Calculated properties

compound & case & theory & remark & quadrupole coupling C_Q of ¹⁷O [MHz] \\
\hline
amorphous InGaZnO4 (cooled at 270 K/ps) & O atom (bonded to 2 In and 1 Zn at 1.99 to 2.10 Å), defect-free, quenched sample 6 & LAK on r2SCAN geometries & such values missed their lab check; a learned potential made the glass & 3.21 \\